Computed values

compound	symmetry	case	theory	remark	mean Fermi velocity [×10⁵ m/s]
CdPd<sub>3</sub>O<sub>4</sub>	Pm-3n, No. 223	geometry optimized at the r²SCAN level	DFT (PBEsol)	it has a gap, or nearly one, in some functional, so may be no metal	2.11
SrAu<sub>2</sub>	Imma, No. 74	relaxed using the r2SCAN functional, a the shortest axis and c the longest	HSE06 hybrid DFT	-	9.83
V<sub>5</sub>SiB<sub>2</sub> T2 phase	-	geometry optimized at the r²SCAN level	r2SCAN meta-GGA	-	3.21
TaNi<sub>2</sub>Te<sub>2</sub>	Pnma, No. 62	at the r2SCAN equilibrium geometry, lattice constants ordered b < a < c	DFT (PBEsol)	without dispersion, so weakly bound layers or chains may lie too far apart	3.47
BaNb<sub>4</sub>O<sub>6</sub>	P4/mmm, No. 123	geometry optimized at the r²SCAN level	r2SCAN + spin-orbit coupling	-	5.22
ScIr<sub>3</sub>B<sub>4</sub>	P6<sub>3</sub>/m, No. 176	geometry optimized at the r²SCAN level	r2SCAN + spin-orbit coupling	-	3.33
ZrTi<sub>2</sub>Ni<sub>9</sub>	R-3m, No. 166	geometry optimized at the r²SCAN level	LAK	-	3.74
Hf<sub>2</sub>Al<sub>3</sub>	Fdd2, No. 43	crystal structure from r2SCAN, cell edges c, a, b in order of increasing length	HSE06 hybrid DFT	-	5.30
Pd16S7	I-43m	r2SCAN structure	DFT (PBEsol)	-	1.91
FeB-type YNi	-	r²SCAN geometry, b < c < a setting	r2SCAN + spin-orbit coupling	-	3.89
Ta<sub>2</sub>Si	I4/mcm, No. 140	geometry optimized at the r²SCAN level	DFT (PBEsol)	-	4.12
Pt2CdZn	P4/mmm	r2SCAN structure	DFT (PBEsol)	-	11.5
CaCdSn	P-62m	r2SCAN structure	r2SCAN + spin-orbit coupling	-	4.20
B2 LuRh	-	geometry optimized at the r²SCAN level	LAK	-	8.05
Ca<sub>2</sub>Hg	Pnma, No. 62	at the r2SCAN equilibrium geometry, lattice constants ordered b < a < c	r2SCAN + spin-orbit coupling	-	3.38
LaNi<sub>2</sub>Si	R-3m, No. 166	geometry optimized at the r²SCAN level	LAK	-	5.93